Calculated properties

Q: What does rev-vdW-DF2 give for P<sub>S</sub> in W<sub>2</sub>STe<sub>3</sub> in #31 (1 in every 4 substituted) (remark: doubtful: it includes the strain energy of another functional's geometry)?
A: The substitutional energy is 1.42 eV.

Task: estimate the r²SCAN result for In<sub>Si</sub> in Fe<sub>3</sub>Al<sub>2</sub>Si in #164 (1 in every 9 substituted) (remark: doubtful).
Answer: cell length a 4.026 Å, unit cell dimension c 4.938 Å, avg. dopant–NN distance (8 neighbors) 2.638 Å and relative variation of the volume per atom 4.933 %

Q: What does r²SCAN give for neutral Vac<sub>Ti</sub> (site 3 of 3) in HfTi<sub>3</sub>VN<sub>5</sub> in #8 (30-atom simulation cell)?
A: The mean radial shift ⟨Δr⟩ of the defect's first neighbours (negative if inward) is 0.083 Å and the maximum atomic displacement in the host lattice is 0.202 Å.

Q: What does r²SCAN give for Ga<sub>Hg</sub> (site 1 of 4) in CdHg<sub>4</sub>Zn<sub>3</sub>Te<sub>8</sub> in #8 (1 in every 12 substituted) (remark: doubtful)?
A: The substitutional energy is 0.15 eV.

Task: estimate the PET-MAD-S 1.6 (machine-learned potential) result for Ti<sub>6</sub>CuGa<sub>2</sub> in #189.
Answer: E<sub>form</sub> -0.30 eV atom⁻¹

Task: estimate the r²SCAN+SOC result for neutral V<sub>Pd</sub> in Pd<sub>2</sub>ZnIn in #225 (32-atom supercell, referenced to the pure elements).
Answer: defect formation enthalpy ΔH<sub>f</sub> 0.95 eV

Task: estimate the GGA-PBEsol result for the (110) surface plane of Pb<sub>3</sub>Sn<sub>2</sub>S<sub>3</sub>Se<sub>2</sub> in #107 (thickness t = 5.9 Å).
Answer: E<sub>vac</sub> − E<sub>VBM</sub> 4.22 eV

Q: What does SevenNet-0 (machine-learned potential) give for CeCoC<sub>2</sub> in #9?
A: The atomic volume is 12.7 A^3/atom.